Simulation summary

crystal  system  method  remark  C_Q(¹⁷O) [MHz]
a-InGaZnO4 obtained at a quenching rate of 3 K ps⁻¹  O atom (bonded to 2 Ga and 1 Zn at 1.84 to 2.04 Å), defect-free, quenched sample 4  r2SCAN with semicore states  such values missed their lab check; a learned potential made the glass  5.17